Zr₂AlSi (Pmmn) | DFT-r2SCAN | formation energy per atom -0.78 eV/atom
Sc5Co4Pd (P4/mmm) | DFT-r2SCAN | formation energy per atom -0.43 eV/atom
Mg₂AgAl (Pmmm) | DFT-r2SCAN | formation energy per atom -0.07 eV/atom
Mg₄In₅Bi₂ (P1̄) | DFT-r2SCAN | formation energy per atom -0.06 eV/atom
ScSeO₄ (Pc) | DFT-r2SCAN | formation energy per atom -1.97 eV/atom
BaCuNpS₄ (P2₁/m) | DFT-r2SCAN | formation energy per atom -1.59 eV/atom
CuAsTe (Pnma) | DFT-r2SCAN | formation energy per atom -0.07 eV/atom
Rb₂Se₃O₇ (P1̄) | DFT-r2SCAN | formation energy per atom -1.18 eV/atom
NiRh₄ (Immm) | DFT-r2SCAN | formation energy per atom 0.03 eV/atom
SrCuIn4 (Cmcm) | DFT-r2SCAN | formation energy per atom -0.34 eV/atom
RbNiSnS₃ (P2₁/m) | r²SCAN+rVV10 | formation energy per atom -0.75 eV/atom
BaCoSi2 (Pmmn) | DFT-r2SCAN | formation energy per atom -0.46 eV/atom
Sr₃In₂Sn₃ (Cmcm) | DFT-r2SCAN | formation energy per atom -0.62 eV/atom
CaIn₂Bi₅ (I4/mmm) | r²SCAN+rVV10 | formation energy per atom -0.15 eV/atom
Ca₂VO₄Br (Pbcm) | DFT-r2SCAN | formation energy per atom -3.00 eV/atom
BaCaPa2O7 (I-4m2) | DFT-r2SCAN | formation energy per atom -3.63 eV/atom
LaSbS₂Br₂ (P2₁/c) | r²SCAN+rVV10 | formation energy per atom -1.53 eV/atom
MgPtGa₆ (C2/m) | DFT-r2SCAN | formation energy per atom -0.20 eV/atom
Ti4MoIr3 (I4/mmm) | DFT-r2SCAN | formation energy per atom -0.86 eV/atom
DyAuSn (P63mc) | DFT-r2SCAN | formation energy per atom -0.92 eV/atom
Ca6Mg2Rh (Fm-3m) | DFT-r2SCAN | formation energy per atom -0.12 eV/atom
NbNi₄Zn (F4̄3m) | DFT-r2SCAN | formation energy per atom -0.20 eV/atom
Y₂MgRh₄Si₃ (P4̄m2) | DFT-r2SCAN | formation energy per atom -1.02 eV/atom
SrAgP₂O₇ (P2₁/c) | DFT-r2SCAN | formation energy per atom -2.32 eV/atom
LiPbSmCl₆ (P3̄1c) | r²SCAN+rVV10 | formation energy per atom -2.12 eV/atom
BaNiRh₂ (R3m) | DFT-r2SCAN | formation energy per atom -0.09 eV/atom
Rb₃Pa₃HfSe₈ (R3̄m) | r²SCAN+rVV10 | formation energy per atom -1.55 eV/atom
La₃Ni₂Zn₇ (R3̄m) | DFT-r2SCAN | formation energy per atom -0.32 eV/atom
TaNb₂Pd (Cmmm) | DFT-r2SCAN | formation energy per atom -0.18 eV/atom
TiAlSi (Cmcm) | DFT-r2SCAN | formation energy per atom -0.50 eV/atom
MnFeIr₂ (P4/mmm) | DFT-r2SCAN | formation energy per atom -0.29 eV/atom
K₄Ru₂OBr₁₀ (I4/mmm) | r²SCAN+rVV10 | formation energy per atom -1.23 eV/atom